zinc-blende indium arsenide, Cd_{In}, 1E20 defects/cc, defect charge -1, free-carrier scattering off by r2SCAN + T-matrix and Boltzmann transport (remark: this method missed its lab check on dopants that give free carriers; the host's gap nearly or wholly closes in this functional) -> mean phonon-defect scattering rate from the mass change alone (0.5 THz) 2.9e-05 ns⁻¹, mean phonon-defect scattering rate from the mass change alone (1 THz) 0.00087 ns⁻¹, mean phonon-defect scattering rate from the mass change alone (1.5 THz) 0.020 ns⁻¹, mean phonon-defect scattering rate from the mass change alone (2 THz) 0.022 ns⁻¹
wurtzite zinc oxide in P6₃mc, hexagonal, Cr_{Zn}, defect charge +2, spin moment 2 μB, concentration 1·10²⁰ cm⁻³, neglecting scattering by free electrons and holes by PBEsol (partly with r2SCAN force constants) + T-matrix and Boltzmann transport (remark: the same calculation in r2SCAN missed its lab check on dopants that give free carriers; leaves out scattering by the defect's spin or reorientation; the longest shear waves are probably too slow) -> mean phonon-defect scattering rate from the mass change alone (0.5 THz) 0.00053 ns⁻¹, mean phonon-defect scattering rate from the mass change alone (1 THz) 0.0080 ns⁻¹
ZnInGaO4 in R3m, Sb on Zn's site, ordered model, charge +2, 1 unpaired electron, no free-carrier scattering, 1e20 defects/cm³ by HSE06 (partly with r2SCAN force constants) + T-matrix and Boltzmann transport (remark: the same calculation in r2SCAN missed its lab check on dopants that give free carriers; leaves out scattering by the defect's spin or reorientation; the real, disordered material conducts heat much less well) -> mean phonon-defect scattering rate from the mass change alone (0.5 THz) 0.0038 ns⁻¹, mean phonon-defect scattering rate from the mass change alone (1 THz) 0.073 ns⁻¹, mean phonon-defect scattering rate from the mass change alone (1.5 THz) 0.52 ns⁻¹, mean phonon-defect scattering rate from the mass change alone (2 THz) 2.7 ns⁻¹, mean phonon-defect scattering rate from the mass change alone (3 THz) 25 ns⁻¹, mean phonon-defect scattering rate from the mass change alone (4 THz) 40 ns⁻¹